Computed values

formula & symmetry & method & electron-phonon resistivity at 300 K [μΩ cm] \\
\hline
CuPt$_{9}$CsSiAs$_{2}$ & Amm2, #38 & r2SCAN & 35 \\